{"formula": "rutile TiO₂ with 1 Ti replaced by Sb and 1 O by N in a supercell of 8 formula units", "case": "stress-free orthorhombic cell (Imm2), most stable ordering examined, axes of the rutile prototype with a ≤ b", "xc": "PBEsol", "remark": "the same calculation in r2SCAN+rVV10 missed its lab check; functionals disagree on how polar it is; the cell is polar, so this may be a frozen ferroelectric's response; undoped rutile TiO2 comes out much too soft", "soft TO mode frequency for E ∥ a [1/cm]": 64, "soft-mode frequency along the b axis [1/cm]": 64, "soft-mode wavenumber along c [1/cm]": 73, "soft-mode fraction of the ionic dielectric constant along a": 0.11, "relative contribution of the soft mode to the lattice dielectric constant along b": 0.11, "soft-mode fraction of the ionic dielectric constant along c": 0.71}
{"formula": "Ruddlesden-Popper Sr4Zr3O10", "case": "stress-free, space group P21/c, the ideal Ruddlesden-Popper cell's axes a ≤ b", "xc": "r2SCAN+rVV10", "remark": "this method missed its lab check; the Ruddlesden-Popper cell can't hold tilts that may lower it", "soft TO mode frequency for E ∥ a [1/cm]": 120, "soft-mode frequency along the b axis [1/cm]": 120, "soft-mode wavenumber along c [1/cm]": 153, "soft-mode fraction of the ionic dielectric constant along a": 0.18, "relative contribution of the soft mode to the lattice dielectric constant along b": 0.18, "soft-mode fraction of the ionic dielectric constant along c": 0.20}
{"formula": "rutile TiO2 with 2 In for Ti and 1 W for Ti in 8 formula units", "case": "lowest arrangement found, stress-free, space group Imm2, the ideal rutile cell's axes a ≤ b", "xc": "PBEsol", "remark": "the same calculation in r2SCAN+rVV10 missed its lab check; the cell is polar, so this may be a frozen ferroelectric's response; undoped rutile TiO2 comes out much too soft", "soft TO mode frequency for E ∥ a [1/cm]": 45, "soft-mode frequency along the b axis [1/cm]": 45, "soft-mode wavenumber along c [1/cm]": 63, "soft-mode fraction of the ionic dielectric constant along a": 0.82, "relative contribution of the soft mode to the lattice dielectric constant along b": 0.82, "soft-mode fraction of the ionic dielectric constant along c": 0.37}
{"formula": "anatase-phase TiO₂ with 2 Ti replaced by Sc and 2 O replaced by Cl in a cell of 8 formula units", "case": "most favorable arrangement found, P1 symmetry, no external stress, a ≤ b in the ideal anatase frame", "xc": "r2SCAN+rVV10", "remark": "this method missed its lab check", "soft TO mode frequency for E ∥ a [1/cm]": 66, "soft-mode frequency along the b axis [1/cm]": 147, "soft-mode wavenumber along c [1/cm]": 318, "soft-mode fraction of the ionic dielectric constant along a": 0.13, "relative contribution of the soft mode to the lattice dielectric constant along b": 0.27, "soft-mode fraction of the ionic dielectric constant along c": 0.21}
{"formula": "rutile TiO₂", "case": "(001) film, in-plane lattice parameters shifted 25% of the way to those of WO₂, space group I4̄, axes a ≤ b as in the ideal rutile cell", "xc": "PBEsol", "remark": "the same calculation in r2SCAN+rVV10 missed its lab check; r2SCAN+rVV10 missed a lab check of how strain shifts anatase's soft mode; undoped rutile TiO2 comes out much too soft", "soft TO mode frequency for E ∥ a [1/cm]": 106, "soft-mode frequency along the b axis [1/cm]": 106, "soft-mode wavenumber along c [1/cm]": 102, "soft-mode fraction of the ionic dielectric constant along a": 0.39, "relative contribution of the soft mode to the lattice dielectric constant along b": 0.39, "soft-mode fraction of the ionic dielectric constant along c": 0.20}
{"formula": "Ca₃Ti₂O₇ in the Ruddlesden-Popper structure", "case": "(001) film at +2% biaxial strain, space group Cmc21, the ideal Ruddlesden-Popper cell's axes a ≤ b", "xc": "LDA", "remark": "the same calculation in r2SCAN+rVV10 missed its lab check; the cell is polar, so this may be a frozen ferroelectric's response; r2SCAN+rVV10 missed a lab check of how strain shifts anatase's soft mode", "soft TO mode frequency for E ∥ a [1/cm]": 143, "soft-mode frequency along the b axis [1/cm]": 143, "soft-mode wavenumber along c [1/cm]": 211, "soft-mode fraction of the ionic dielectric constant along a": 0.29, "relative contribution of the soft mode to the lattice dielectric constant along b": 0.29, "soft-mode fraction of the ionic dielectric constant along c": 0.11}
{"formula": "perovskite-phase CaTiO₃ with Zr occupying 7 of the Ti sites in 8 formula units", "case": "one special quasirandom structure relaxed to zero stress, space group P1̄, pseudocubic a ≤ b ≤ c", "xc": "LDA", "remark": "the same calculation in r2SCAN+rVV10 missed its lab check", "soft TO mode frequency for E ∥ a [1/cm]": 84, "soft-mode frequency along the b axis [1/cm]": 112, "soft-mode wavenumber along c [1/cm]": 114, "soft-mode fraction of the ionic dielectric constant along a": 0.55, "relative contribution of the soft mode to the lattice dielectric constant along b": 0.13, "soft-mode fraction of the ionic dielectric constant along c": 0.15}
{"formula": "(Mg, Ta) co-doped SrHfO₃ perovskite (1 Mg and 2 Ta on Hf sites per 8 f.u.)", "case": "minimum-energy configuration among those sampled, fully optimized, P1̄ symmetry, a ≤ b ≤ c in pseudocubic notation", "xc": "r2SCAN+rVV10", "remark": "this method missed its lab check", "soft TO mode frequency for E ∥ a [1/cm]": 187, "soft-mode frequency along the b axis [1/cm]": 143, "soft-mode wavenumber along c [1/cm]": 141, "soft-mode fraction of the ionic dielectric constant along a": 0.09, "relative contribution of the soft mode to the lattice dielectric constant along b": 0.18, "soft-mode fraction of the ionic dielectric constant along c": 0.15}
{"formula": "(Mg, Nb) co-doped SrTiO₃ perovskite (1 Mg and 2 Nb on Ti sites per 8 f.u.)", "case": "most favorable arrangement found, cell and ions relaxed, space group P1, referred to pseudo-cubic axes a ≤ b ≤ c", "xc": "LDA", "remark": "the same calculation in r2SCAN+rVV10 missed its lab check; the cell is polar, so this may be a frozen ferroelectric's response; omits the quantum motion that keeps real SrTiO3 non-polar", "soft TO mode frequency for E ∥ a [1/cm]": 70, "soft-mode frequency along the b axis [1/cm]": 70, "soft-mode wavenumber along c [1/cm]": 137, "soft-mode fraction of the ionic dielectric constant along a": 0.25, "relative contribution of the soft mode to the lattice dielectric constant along b": 0.59, "soft-mode fraction of the ionic dielectric constant along c": 0.30}
{"formula": "Al/Ta co-substituted anatase TiO₂ with 1 Al and 1 Ta on the Ti sublattice per 8 f.u.", "case": "lowest in energy of the arrangements tried, relaxed to σij = 0, P4̄2m space group, indexed on the ideal anatase cell with a ≤ b", "xc": "PBEsol", "remark": "the same calculation in r2SCAN+rVV10 missed its lab check", "soft TO mode frequency for E ∥ a [1/cm]": 212, "soft-mode frequency along the b axis [1/cm]": 212, "soft-mode wavenumber along c [1/cm]": 347, "soft-mode fraction of the ionic dielectric constant along a": 0.36, "relative contribution of the soft mode to the lattice dielectric constant along b": 0.36, "soft-mode fraction of the ionic dielectric constant along c": 0.86}
{"formula": "La-substituted rutile TiO₂ (8-f.u. supercell, 2 La_Ti, 1 oxygen vacancy)", "case": "most stable arrangement found, (110)-oriented film, +2% in-plane biaxial strain, P1 symmetry, axes of the ideal rutile cell, a ≤ b", "xc": "PBEsol", "remark": "the same calculation in r2SCAN+rVV10 missed its lab check; the rutile cell is partly reconstructed; for one orientation of the dopants; r2SCAN+rVV10 missed a lab check of how strain shifts anatase's soft mode; undoped rutile TiO2 comes out much too soft", "soft TO mode frequency for E ∥ a [1/cm]": 205, "soft-mode frequency along the b axis [1/cm]": 148, "soft-mode wavenumber along c [1/cm]": 200, "soft-mode fraction of the ionic dielectric constant along a": 0.10, "relative contribution of the soft mode to the lattice dielectric constant along b": 0.11, "soft-mode fraction of the ionic dielectric constant along c": 0.12}
{"formula": "perovskite-phase SrTiO₃ with Ba occupying 5 of the Sr sites in 8 formula units", "case": "one quasirandom supercell, relaxed to zero stress, Cm, pseudocubic axes chosen so that a ≤ b ≤ c", "xc": "PBEsol", "remark": "the same calculation in r2SCAN+rVV10 missed its lab check; the cell is polar, so this may be a frozen ferroelectric's response; omits the quantum motion that keeps real SrTiO3 non-polar", "soft TO mode frequency for E ∥ a [1/cm]": 141, "soft-mode frequency along the b axis [1/cm]": 144, "soft-mode wavenumber along c [1/cm]": 144, "soft-mode fraction of the ionic dielectric constant along a": 0.33, "relative contribution of the soft mode to the lattice dielectric constant along b": 0.19, "soft-mode fraction of the ionic dielectric constant along c": 0.19}
{"formula": "rutile TiO₂ with 1 Ti replaced by Y and 1 O by F in a supercell of 16 formula units", "case": "lowest-energy configuration found, relaxed to zero stress, space group Cm, parent rutile axes with a ≤ b", "xc": "r2SCAN+rVV10", "remark": "this method missed its lab check; the rutile cell can't hold a distortion that may lower it; functionals disagree on how polar it is; the cell is polar, so this may be a frozen ferroelectric's response; undoped rutile TiO2 comes out much too soft", "soft TO mode frequency for E ∥ a [1/cm]": 33, "soft-mode frequency along the b axis [1/cm]": 33, "soft-mode wavenumber along c [1/cm]": 35, "soft-mode fraction of the ionic dielectric constant along a": 0.11, "relative contribution of the soft mode to the lattice dielectric constant along b": 0.11, "soft-mode fraction of the ionic dielectric constant along c": 0.72}
{"formula": "anatase TiO2 with 2 Al for Ti and 1 O vacancy in 8 formula units", "case": "lowest arrangement found, (001) film at +2% biaxial strain, space group P-1, the ideal anatase cell's axes a ≤ b", "xc": "PBEsol", "remark": "the same calculation in r2SCAN+rVV10 missed its lab check; r2SCAN+rVV10 missed a lab check of how strain shifts anatase's soft mode", "soft TO mode frequency for E ∥ a [1/cm]": 350, "soft-mode frequency along the b axis [1/cm]": 66, "soft-mode wavenumber along c [1/cm]": 395, "soft-mode fraction of the ionic dielectric constant along a": 0.17, "relative contribution of the soft mode to the lattice dielectric constant along b": 0.12, "soft-mode fraction of the ionic dielectric constant along c": 0.12}
{"formula": "TbScO₃ with the perovskite structure", "case": "space group 62 (Pnma), zero applied stress, pseudo-cubic basis with c ≥ b ≥ a", "xc": "PBEsol", "remark": "the same calculation in r2SCAN+rVV10 missed its lab check", "soft TO mode frequency for E ∥ a [1/cm]": 168, "soft-mode frequency along the b axis [1/cm]": 168, "soft-mode wavenumber along c [1/cm]": 121, "soft-mode fraction of the ionic dielectric constant along a": 0.27, "relative contribution of the soft mode to the lattice dielectric constant along b": 0.27, "soft-mode fraction of the ionic dielectric constant along c": 0.63}
{"formula": "PrAlO₃ with the perovskite structure", "case": "space group R3̄c, zero stress, pseudocubic axes with a ≤ b ≤ c", "xc": "PBEsol", "remark": "the same calculation in r2SCAN+rVV10 missed its lab check", "soft TO mode frequency for E ∥ a [1/cm]": 153, "soft-mode frequency along the b axis [1/cm]": 153, "soft-mode wavenumber along c [1/cm]": 153, "soft-mode fraction of the ionic dielectric constant along a": 0.38, "relative contribution of the soft mode to the lattice dielectric constant along b": 0.38, "soft-mode fraction of the ionic dielectric constant along c": 0.38}
{"formula": "anatase-phase TiO₂ with 1 Ti replaced by Ba and 2 O replaced by F in a cell of 8 formula units", "case": "lowest in energy of the arrangements tried, relaxed to σij = 0, P4̄2m space group, indexed on the ideal anatase cell with a ≤ b", "xc": "LDA", "remark": "the same calculation in r2SCAN+rVV10 missed its lab check", "soft TO mode frequency for E ∥ a [1/cm]": 65, "soft-mode frequency along the b axis [1/cm]": 65, "soft-mode wavenumber along c [1/cm]": 248, "soft-mode fraction of the ionic dielectric constant along a": 0.11, "relative contribution of the soft mode to the lattice dielectric constant along b": 0.11, "soft-mode fraction of the ionic dielectric constant along c": 0.11}
{"formula": "anatase-phase TiO₂ with 2 Ti replaced by La and 2 O replaced by F in a cell of 8 formula units", "case": "lowest in energy of the arrangements tried, relaxed to σij = 0, P1̄ space group, indexed on the ideal anatase cell with a ≤ b", "xc": "PBEsol", "remark": "the same calculation in r2SCAN+rVV10 missed its lab check; the anatase cell is partly reconstructed", "soft TO mode frequency for E ∥ a [1/cm]": 39, "soft-mode frequency along the b axis [1/cm]": 79, "soft-mode wavenumber along c [1/cm]": 39, "soft-mode fraction of the ionic dielectric constant along a": 0.12, "relative contribution of the soft mode to the lattice dielectric constant along b": 0.38, "soft-mode fraction of the ionic dielectric constant along c": 0.12}
{"formula": "Sc-substituted rutile TiO₂ (16-f.u. supercell, 2 Sc_Ti, 1 oxygen vacancy)", "case": "space group P1, lowest-energy configuration sampled, fully relaxed at zero pressure, a ≤ b in the parent rutile frame", "xc": "r2SCAN+rVV10", "remark": "this method missed its lab check; the rutile cell can't hold a distortion that may lower it; the cell is polar, so this may be a frozen ferroelectric's response; undoped rutile TiO2 comes out much too soft", "soft TO mode frequency for E ∥ a [1/cm]": 203, "soft-mode frequency along the b axis [1/cm]": 197, "soft-mode wavenumber along c [1/cm]": 44, "soft-mode fraction of the ionic dielectric constant along a": 0.10, "relative contribution of the soft mode to the lattice dielectric constant along b": 0.12, "soft-mode fraction of the ionic dielectric constant along c": 0.74}
{"formula": "rutile TiO₂ with 1 Ti replaced by Pb and 2 interstitial hydrogen in a supercell of 8 formula units", "case": "lowest-energy configuration found, relaxed to zero stress, space group Cm, parent rutile axes with a ≤ b", "xc": "r2SCAN+rVV10", "remark": "this method missed its lab check; undoped rutile TiO2 comes out much too soft", "soft TO mode frequency for E ∥ a [1/cm]": 221, "soft-mode frequency along the b axis [1/cm]": 221, "soft-mode wavenumber along c [1/cm]": 160, "soft-mode fraction of the ionic dielectric constant along a": 0.14, "relative contribution of the soft mode to the lattice dielectric constant along b": 0.20, "soft-mode fraction of the ionic dielectric constant along c": 0.11}
{"formula": "anatase cell of 12 TiO₂ units in which scandium replaces 2 of the titanium atoms and 1 oxygen atom is missing", "case": "most favorable arrangement found, P1 symmetry, no external stress, a ≤ b in the ideal anatase frame", "xc": "r2SCAN+rVV10", "remark": "this method missed its lab check; the cell is polar, so this may be a frozen ferroelectric's response", "soft TO mode frequency for E ∥ a [1/cm]": 287, "soft-mode frequency along the b axis [1/cm]": 84, "soft-mode wavenumber along c [1/cm]": 367, "soft-mode fraction of the ionic dielectric constant along a": 0.20, "relative contribution of the soft mode to the lattice dielectric constant along b": 0.18, "soft-mode fraction of the ionic dielectric constant along c": 0.14}
{"formula": "NaCl-type MgO with 1 Be substituted for Mg per 16 formula units", "case": "biaxially strained (001) film, ε = -1%, Cm structure, pseudocubic axes apc ≤ bpc", "xc": "LDA", "remark": "the same calculation in r2SCAN+rVV10 missed its lab check; r2SCAN+rVV10 missed a lab check of how strain shifts anatase's soft mode", "soft TO mode frequency for E ∥ a [1/cm]": 396, "soft-mode frequency along the b axis [1/cm]": 396, "soft-mode wavenumber along c [1/cm]": 365, "soft-mode fraction of the ionic dielectric constant along a": 0.11, "relative contribution of the soft mode to the lattice dielectric constant along b": 0.11, "soft-mode fraction of the ionic dielectric constant along c": 0.21}
{"formula": "perovskite-phase SrTiO₃ with Zr occupying 5 of the Ti sites in 8 formula units", "case": "one SQS realization, zero-stress geometry, s.g. P1, a ≤ b ≤ c in pseudocubic notation", "xc": "r2SCAN+rVV10", "remark": "this method missed its lab check; the cell is polar, so this may be a frozen ferroelectric's response; omits the quantum motion that keeps real SrTiO3 non-polar", "soft TO mode frequency for E ∥ a [1/cm]": 84, "soft-mode frequency along the b axis [1/cm]": 74, "soft-mode wavenumber along c [1/cm]": 76, "soft-mode fraction of the ionic dielectric constant along a": 0.08, "relative contribution of the soft mode to the lattice dielectric constant along b": 0.12, "soft-mode fraction of the ionic dielectric constant along c": 0.16}
{"formula": "perovskite SrTiO3 with 1 Al for Ti and 1 interstitial H in 4 formula units", "case": "lowest arrangement found, stress-free, space group P1, pseudocubic axes a ≤ b ≤ c", "xc": "PBEsol", "remark": "the same calculation in r2SCAN+rVV10 missed its lab check; the cell is polar, so this may be a frozen ferroelectric's response; omits the quantum motion that keeps real SrTiO3 non-polar", "soft TO mode frequency for E ∥ a [1/cm]": 113, "soft-mode frequency along the b axis [1/cm]": 80, "soft-mode wavenumber along c [1/cm]": 124, "soft-mode fraction of the ionic dielectric constant along a": 0.13, "relative contribution of the soft mode to the lattice dielectric constant along b": 0.79, "soft-mode fraction of the ionic dielectric constant along c": 0.33}
{"formula": "perovskite BaTiO3 with 4 Zr for Ti in 8 formula units", "case": "one quasi-random cell, stress-free, space group Cc, pseudocubic axes a ≤ b ≤ c", "xc": "PBEsol", "remark": "the same calculation in r2SCAN+rVV10 missed its lab check; the cell is polar, so this may be a frozen ferroelectric's response", "soft TO mode frequency for E ∥ a [1/cm]": 107, "soft-mode frequency along the b axis [1/cm]": 101, "soft-mode wavenumber along c [1/cm]": 101, "soft-mode fraction of the ionic dielectric constant along a": 0.55, "relative contribution of the soft mode to the lattice dielectric constant along b": 0.30, "soft-mode fraction of the ionic dielectric constant along c": 0.30}
{"formula": "perovskite SrTiO3 with 1 Zr for Ti in 4 formula units", "case": "(001) film at 0% biaxial strain, space group P1, pseudocubic axes a ≤ b", "xc": "r2SCAN+rVV10", "remark": "this method missed its lab check; for one orientation of the dopants; the cell is polar, so this may be a frozen ferroelectric's response; r2SCAN+rVV10 missed a lab check of how strain shifts anatase's soft mode; omits the quantum motion that keeps real SrTiO3 non-polar", "soft TO mode frequency for E ∥ a [1/cm]": 97, "soft-mode frequency along the b axis [1/cm]": 132, "soft-mode wavenumber along c [1/cm]": 55, "soft-mode fraction of the ionic dielectric constant along a": 0.14, "relative contribution of the soft mode to the lattice dielectric constant along b": 0.20, "soft-mode fraction of the ionic dielectric constant along c": 0.12}
{"formula": "rutile TiO₂ with 1 Ti replaced by La and 1 O by F in a supercell of 16 formula units", "case": "lowest-energy configuration found, relaxed to zero stress, space group Cm, parent rutile axes with a ≤ b", "xc": "r2SCAN+rVV10", "remark": "this method missed its lab check; the rutile cell is partly reconstructed; the rutile cell can't hold a distortion that may lower it; the cell is polar, so this may be a frozen ferroelectric's response; undoped rutile TiO2 comes out much too soft", "soft TO mode frequency for E ∥ a [1/cm]": 55, "soft-mode frequency along the b axis [1/cm]": 55, "soft-mode wavenumber along c [1/cm]": 62, "soft-mode fraction of the ionic dielectric constant along a": 0.41, "relative contribution of the soft mode to the lattice dielectric constant along b": 0.35, "soft-mode fraction of the ionic dielectric constant along c": 0.32}
{"formula": "Ga-substituted rutile TiO₂ (8-f.u. supercell, 2 Ga_Ti, 1 oxygen vacancy)", "case": "(001) epilayer, 0% biaxial strain, most stable atomic arrangement identified, sp. gr. Cm, ideal rutile crystal axes chosen so that a ≤ b", "xc": "LDA", "remark": "the same calculation in r2SCAN+rVV10 missed its lab check; functionals disagree on whether it's polar; r2SCAN+rVV10 missed a lab check of how strain shifts anatase's soft mode; undoped rutile TiO2 comes out much too soft", "soft TO mode frequency for E ∥ a [1/cm]": 41, "soft-mode frequency along the b axis [1/cm]": 41, "soft-mode wavenumber along c [1/cm]": 143, "soft-mode fraction of the ionic dielectric constant along a": 0.41, "relative contribution of the soft mode to the lattice dielectric constant along b": 0.41, "soft-mode fraction of the ionic dielectric constant along c": 0.14}
{"formula": "perovskite SrTiO3 with 1 Ga for Ti and 1 Ta for Ti in 4 formula units", "case": "lowest arrangement found, stress-free, space group P4, pseudocubic axes a ≤ b ≤ c", "xc": "PBEsol", "remark": "the same calculation in r2SCAN+rVV10 missed its lab check; functionals disagree on whether it's polar; the cell is polar, so this may be a frozen ferroelectric's response; omits the quantum motion that keeps real SrTiO3 non-polar", "soft TO mode frequency for E ∥ a [1/cm]": 94, "soft-mode frequency along the b axis [1/cm]": 94, "soft-mode wavenumber along c [1/cm]": 111, "soft-mode fraction of the ionic dielectric constant along a": 0.13, "relative contribution of the soft mode to the lattice dielectric constant along b": 0.13, "soft-mode fraction of the ionic dielectric constant along c": 0.15}
{"formula": "(001)-oriented rock-salt MgO/BeO superlattice", "case": "2 and 1 cation planes in turn, stress-free, space group Cc, pseudocubic axes a ≤ b", "xc": "r2SCAN+rVV10", "remark": "this method missed its lab check; the rock-salt cell is probably only metastable; functionals give different forms of the rock-salt cell; functionals give different space groups", "soft TO mode frequency for E ∥ a [1/cm]": 440, "soft-mode frequency along the b axis [1/cm]": 317, "soft-mode wavenumber along c [1/cm]": 383, "soft-mode fraction of the ionic dielectric constant along a": 0.49, "relative contribution of the soft mode to the lattice dielectric constant along b": 0.19, "soft-mode fraction of the ionic dielectric constant along c": 0.21}
{"formula": "perovskite CaTiO3 with 2 Sn for Ti in 8 formula units", "case": "one quasi-random cell, stress-free, space group P21, pseudocubic axes a ≤ b ≤ c", "xc": "PBEsol", "remark": "the same calculation in r2SCAN+rVV10 missed its lab check", "soft TO mode frequency for E ∥ a [1/cm]": 44, "soft-mode frequency along the b axis [1/cm]": 29, "soft-mode wavenumber along c [1/cm]": 95, "soft-mode fraction of the ionic dielectric constant along a": 0.15, "relative contribution of the soft mode to the lattice dielectric constant along b": 0.98, "soft-mode fraction of the ionic dielectric constant along c": 0.46}
{"formula": "perovskite-phase BaTiO₃ with Sn occupying 2 of the Ti sites in 8 formula units", "case": "one quasirandom supercell, relaxed to zero stress, Cm, pseudocubic axes chosen so that a ≤ b ≤ c", "xc": "r2SCAN+rVV10", "remark": "this method missed its lab check; the cell is polar, so this may be a frozen ferroelectric's response", "soft TO mode frequency for E ∥ a [1/cm]": 225, "soft-mode frequency along the b axis [1/cm]": 225, "soft-mode wavenumber along c [1/cm]": 176, "soft-mode fraction of the ionic dielectric constant along a": 0.37, "relative contribution of the soft mode to the lattice dielectric constant along b": 0.37, "soft-mode fraction of the ionic dielectric constant along c": 0.18}